Simulation summary

[PBE] ordered Hf₀.₂₅Zr₀.₇₅S₂ in No. 121, at 0.5 GPa: hole eff. mass (directional harmonic avg.) = 0.462 mₑ
[PBEsol] ordered Hf₀.₅Ti₀.₅NbO₄ in No. 35: magnetic moment = 0.1 Bohr magnetons per atom
[rev-vdW-DF2] ordered Sn₀.₇₅Si₀.₇₅Ge₀.₅C in No. 156: cell volume per atom = 17 Å^3/atom
[PBE+D3] ordered Cd₀.₂₅Mg₀.₇₅O in No. 99 (remark: doubtful: it includes the strain energy of another functional's geometry): formation energy per atom = -1.7 eV per atom
[LAK] InCsCl₄ in No. 137, at 8 GPa: calculated direct gap Eg,dir = 4.401 eV
[r²SCAN] WMo3O12, sheet, +2% biaxial strain in its plane: hole eff. mass (directional harmonic avg.) = 1.280 mₑ, strain energy per atom = 5.247 meV per atom, average in-plane stress σ2D (+ tensile, − compressive) = 3.133 N/m
[r²SCAN] HfZrTi2O8 in I-4m2: hole eff. mass (directional harmonic avg.) = 3.485 mₑ
[vdW-DF-cx] Mo₂W₅C₇ in No. 8, +3.6% uniaxial strain along [001], other dimensions held: electronic density of states near the Fermi level (within about 0.4 eV) = 0.185 states/eV per atom
[r²SCAN] cubic BaTiO3 in Pm-3m: calculated Eg = 2.2 eV [measured: band gap 3.41 eV (thermal gap from high-temperature equilibrium conductivity (above 600 C), conductivity minimum vs PO2)]
[PBEsol] ZrGeO₄ in No. 13: formation energy per atom = -2.5 eV per atom
[PBEsol+U] ordered Sr₀.₅Ca₀.₅RuO₃ in No. 123: electronic density of states near the Fermi level (within about 0.2 eV) = 0.481 states/eV per atom, DOS spin polarization near EF = -0.49 %, largest on-site spin moment = 1.290 μB
[PBE+D3(BJ)] NbZrSe₄ in No. 164: electronic density of states near the Fermi level (within about 0.2 eV) = 0.473 states/eV per atom, intraband plasma frequency ωp (isotropic average) = 2.924 eV, unscreened plasma energy in the basal plane = 3.529 eV, free-carrier plasma energy in the c direction = 0.860 eV, (ρλ)_avg over directions = 23.27 10⁻¹⁶ Ω m², resistivity–mean free path product in the basal plane = 16.01 10⁻¹⁶ Ω m²
[LDA] ordered ZrSe₀.₅Te₁.₅ in No. 156 (remark: doubtful): electronic density of states near the Fermi level (within about 0.2 eV) = 0.310 states/eV per atom
[LDA] Sr2ZrTiO6 in P4mm (remark: doubtful): average electron effective mass = 0.69 mₑ
[LDA] TiSi₃C₄ in No. 156, -3% uniaxial strain along [11-20]: strain energy per atom = 12.33 meV per atom, axial stress under uniaxial loading (tensile positive) = -12.36 GPa
[PBEsol] TaNbN2 in P-6, +3% biaxial strain in the (0001) plane: a = 5.339 Å, c = 5.711 Å, calculated density = 10.67 g/cm³, mean distance to the closest neighbouring atom = 2.108 Å, smallest first-neighbour distance of nitrogen = 2.070 Å, longest N bond length in the first coordination shell = 2.193 Å